Computed values

| Crystal | Symmetry | Case | Theory | Remark | W_sep(with B) − W_sep(pure) per B atom for rigid cleavage [eV] | Ideal cleavage strength (rigid separation, estimated at the opening where the r2SCAN stress peaks) [GPa] | Relative shift of the maximum traction from the pure-crystal value, estimated at the opening of maximum traction in r2SCAN [%] |
|---|---|---|---|---|---|---|---|
| CoSi2 (cobalt silicide) | Fm-3m, no. 225 | brittle cleavage on a (111) plane containing an interstitial boron layer, fluorite prototype, 2.05 B/nm² or 1 per 4 primitive cells in the plane, uncharged cell, cleavage between planes with d = 1.53 Å, Si outermost on both fracture surfaces | RPBE on rescaled r2SCAN geometries | not checked against measurements | -0.68 | 23.1 | -8.1 |